Computed values

Crystal	Space group	System	Functional	Remark	Result
α-cristobalite SiO<sub>2</sub>(101) surface with 4.9 single silanol groups per nm²	-	N atom (in Cl3H2NTa; bonded to 2 H and Ta) of the adsorbed product of the step O-TaCl4* + NH3 → O-TaCl3(NH2)* + HCl (earlier: TaCl5 binds at O-H and loses Cl as HCl), surface coverage 0.61 nm⁻²	r2SCAN ΔSCF on r2SCAN+rVV10 geometries	its lab check passed, but had no case like this; the product may have lower forms	binding energy E<sub>b</sub> of the nitrogen 1s level with respect to the vacuum level of the surface without adsorbates (calibrated to one measured line) 404.55 eV
α-Al<sub>2</sub>O<sub>3</sub>(0001) bearing 15.3 bridging OH per nm² (hydroxylated)	-	reaction O-H* + O-Al(OiPr)2* → (O)2Al(OiPr)* + iPrOH (later ligand exchange; following O-H* + Al(OiPr)3 → O-Al(OiPr)2* + iPrOH; the grafted Al is bonded to one O and two OH of the surface), computational cell spanning 1.37 nm^2	r2SCAN+rVV10	-	energy of the slab's highest occupied state with respect to vacuum after reaction and desorption of any gaseous byproduct -5.84 eV; slab LUMO energy relative to vacuum after the reaction step (any gaseous product removed) -0.85 eV; difference in surface-normal dipole per cell, reacted surface without any gaseous product minus the step's starting surface (positive towards the vacuum) 0.01 e Å
the reaction Ir(hfac)(CO)2* → Ir(CO)2* + hfac* on Ir(211) precovered with 7.7 O per nm²	-	1.82 nm² cell, hfac: hexafluoroacetylacetonate	optB88-vdW//rev-vdW-DF2	the same calculation in rev-vdW-DF2 missed its lab check on clean surfaces' barriers	transition-state energy relative to the adsorbed reactant 1.01 eV; apparent activation energy relative to the gas-phase reactant -0.63 eV
B4 zinc oxide	-	V<sub>O</sub>–Ag<sub>Zn</sub>, charge 0, spin 1/2, about Cs symmetry, nucleus: O with 4 Zn at 1.95 to 1.99 Å, 3.49 Å from the atom with the most spin, mean of 2 alike	HSE06	this charge is never the stable one	smallest-magnitude principal value of the ¹⁷O hyperfine tensor -11.2 MHz; ¹⁷O principal hyperfine coupling constant (middle by magnitude) -11.3 MHz; oxygen-17 hyperfine interaction tensor eigenvalue farthest from zero -26.7 MHz; core spin-polarisation contribution to A<sub>iso</sub>(¹⁷O) 4.07 MHz
tetragonal niobium trialuminide (NbAl<sub>3</sub>)	#139	D0₂₂ type, tensile loading along [001] superimposed on 8 GPa hydrostatic pressure held fixed, remaining stresses relaxed, stress and strain referred to the pressurized reference state	r²SCAN	-	H(ε = 1%) − H(ε = 0) in tension 1.5 meV per atom; H(ε = 2.5%) − H(ε = 0) in tension 9.0 meV per atom; H(ε = 5%) − H(ε = 0) in tension 35.0 meV per atom; H(ε = 7.5%) − H(ε = 0) in tension 76.0 meV per atom; H(ε = 10%) − H(ε = 0) in tension 130.1 meV per atom; H(ε = 12.5%) − H(ε = 0) in tension 195.2 meV per atom
interstitial Zn near the interface of amorphous SiO<sub>2</sub> on amorphous InGaZnO<sub>4</sub> (model 2)	-	0.7 Å into the amorphous SiO2 from interface 1, bonded to 4 O at charge +2, bonded to 4 O at charge 0, Fermi level at the VBM of amorphous InGaZnO4, against hcp Zn	r²SCAN	one site in one model; includes a wider rearrangement of the stack; not converged with the cell's size; not checked against measurements	formation energy of the +2 charge state -3.16 eV
wurtzite gallium nitride	#186	Fe<sub>Ga</sub>–Be<sub>Ga</sub>, charge 0, spin 3, about C1 symmetry, nucleus: Fe with 4 N at 1.96 to 1.98 Å, part of the defect and with the most spin	HSE06	transition-metal guests' couplings missed their lab check; a state with opposed spins is lower; not HSE06's ground state; the orbital term is left out, and may be large	⁵⁷Fe isotropic HFC constant -12.8 MHz; anisotropic ⁵⁷Fe hyperfine coupling constant b (A∥ = a + 2b) -0.04 MHz
diamond-cubic germanium	-	Ga<sub>Ge</sub>–C<sub>Ge</sub>, at the measured lattice, charge -1, atom: Ge with 1 C at 2.07 Å and 3 Ge at 2.49 to 2.51 Å, 2.1 Å from the defect	r²SCAN	-	Ge Bader charge q (ground state) 0.35 e; Δq<sub>Bader</sub>(Ge) relative to the pristine bulk 0.35 e